Calculated properties

With HSE06, we obtain for O-site N paired with O-site N in α-Al2O3 in R-3c, No. 167 (charge +1, spin 1/2, about C1 symmetry, nucleus: O with 4 Al at 1.85 to 2.00 Å, 2.68 Å from the atom with the most spin) an isotropic ¹⁷O hyperfine coupling a of -8.92 MHz, an axial ¹⁷O hyperfine coupling b (A∥ = a + 2b) of -4.17 MHz, a quadrupole coupling eQVzz/h of ¹⁷O of 2.30 MHz, a field-gradient asymmetry η of 0.33, a net spin on the atom (in its Voronoi cell) of 0.023 electrons and a net s spin on the atom (in its PAW sphere) of 0.001 electrons.
Calculations on Hf-site As in monoclinic HfO2 in P2_1/c, No. 14 (charge 0, spin 1/2, about C1 symmetry, nucleus: O with 1 As at 1.80 Å and 2 Hf at 2.16 to 2.21 Å, 1.8 Å from the atom with the most spin) with HSE06 (remark: this charge is never the stable one) yield an isotropic ¹⁷O hyperfine coupling a of -43.9 MHz, an axial ¹⁷O hyperfine coupling b (A∥ = a + 2b) of -17.0 MHz, a quadrupole coupling eQVzz/h of ¹⁷O of -7.25 MHz, a field-gradient asymmetry η of 0.27, a net spin on the atom (in its Voronoi cell) of 0.098 electrons and a net s spin on the atom (in its PAW sphere) of 0.006 electrons.
Calculations on Si-site As paired with a F interstitial in α-quartz SiO2 in P3_221, No. 154 (charge -1, spin 1/2, about C1 symmetry, nucleus: O with 1 Si at 1.59 Å and 1 As at 1.85 Å, 1.85 Å from the atom with the most spin) with DD-PBE0 on HSE06 geometries (remark: this charge is never the stable one) yield an isotropic ¹⁷O hyperfine coupling a of -82.0 MHz, an axial ¹⁷O hyperfine coupling b (A∥ = a + 2b) of -27.7 MHz and a net spin on the atom (in its Voronoi cell) of 0.158 electrons.
With r2SCAN on HSE06 geometries, we obtain for N on O's site in alpha-quartz GeO2 in P3121 (charge 0, spin 1/2, about C1 symmetry, nucleus: O with 2 Ge at 1.74 Å, 2.85 Å from the atom with the most spin) (remark: in a test radical the isotropic part was over 25% off the all-electron value) an isotropic ¹⁷O hyperfine coupling a of -3.12 MHz and an axial ¹⁷O hyperfine coupling b (A∥ = a + 2b) of -1.11 MHz.
Calculations on a Zn-on-Ga antisite paired with a Zn-on-Ga antisite in InGaZnO4 in P2/m, No. 10 (Ga and Zn ordered in rows, charge +1, spin 3/2, about Cs symmetry, nucleus: O with 1 Ga at 1.92 Å and 2 Zn at 2.04 to 2.07 Å, 3.48 Å from the atom with the most spin, mean of 2 alike) with r2SCAN on HSE06 geometries (remark: in a test radical the isotropic part was over 25% off the all-electron value) yield an isotropic ¹⁷O hyperfine coupling a of -19.8 MHz and an axial ¹⁷O hyperfine coupling b (A∥ = a + 2b) of -22.4 MHz.